Computed values

formula  space group  case  measured  theory  remark  result
Cr₃N₅TaV  Cm  ε_[010] = +3.6%, uniaxial  -  DFT (PBEsol)  -  longest distance from Ta to its first shell of neighbours 2.144 Å; mean transverse strain -0.685 %
tetragonal PbTiO3  P4mm  -  -  GW (G0W0 from PBE)  -  theoretical smallest direct gap 3.817 eV
Eu₃STe₂  P-3m1  -  -  DFT (PBE)  doubtful  density of states within about 0.2 eV of the Fermi level 0.568 states/eV per atom; spin polarisation near the Fermi level 87.66 %
Se₅Sn₄Te₃  Pm  -  -  DFT-LDA  doubtful: it includes the strain energy of another functional's geometry  energy of formation -0.2 eV per atom
CoFe  Pm-3m  -  saturation moment per atom 2.4 μB (nearly complete atomic order)  AM05  -  net moment 2.2 μB per atom
B3 AlSb  -  -  electron mass 0.39 m_e (300 K)  DFT (PBEsol)  -  mean electron mass 0.32 electron masses
In4GaAl2P7  R3m  -  -  DFT (PBEsol)  -  volume 23 Å³ per atom
HfO₈TiZr₂  Pmm2  under 10 GPa pressure  -  DFT-LDA  -  lattice constant a 3.456 Å; lattice constant b 6.906 Å; lattice constant c 4.987 Å; density 7.489 g/cm³; mean distance to the nearest neighbour 1.981 Å; shortest distance from Zr to its first shell of neighbours 1.979 Å
Cu4In3GaO8  P2/m  -  -  r2SCAN0  -  theoretical smallest direct gap 2.894 eV
pyrochlore Gd₂Mo₂O₇  -  ε_[001] = +1%, uniaxial  -  DFT (PBEsol)  -  theoretical band gap 0.0 eV
antifluorite Mg₂Pb  -  ε_[110] = -1%, uniaxial  -  PET-OMat-S (machine-learned potential)  -  lowest optical phonon at the zone centre (negative if imaginary) 159.4 cm⁻¹
HfPtS4  P2/m  +2% uniaxial strain along [100]  -  HSE06@PBE  -  theoretical smallest direct gap 1.790 eV